Calculated properties

* Zr3C2 (R-3m), neutral H interstitial, 35-atom cell: r2SCAN maximum atomic displacement in the host lattice 0.022 angstrom